Task: estimate the DFT (r2SCAN) result for a defect pair of a substitutional W impurity at the Hf site and a substitutional Sn impurity at the Hf site in monoclinic HfO₂.
Answer: metastable acceptor level (0/-1) above Ev 3.90 eV and metastable double acceptor level (-1/-2) above Ev 3.63 eV